Q: What does r²SCAN give for gallium antimonide (GaSb) in No. 216 (under (110)[1-10] shear, all other stress components relaxed)?
A: The distance between the Ga-Sb neighbours that the load stretches most (at 0% shear strain) is 2.657 Å, the distance between the Ga-Sb neighbours that the load stretches most (at 1.4% shear strain) is 2.657 Å, the distance between the Ga-Sb neighbours that the load stretches most (at 3.5% shear strain) is 2.658 Å, the distance between the Ga-Sb neighbours that the load stretches most (at 7% shear strain) is 2.659 Å, the distance between the Ga-Sb neighbours that the load stretches most (at 10.5% shear strain) is 2.662 Å and the distance between the Ga-Sb neighbours that the load stretches most (at 14% shear strain) is 2.667 Å.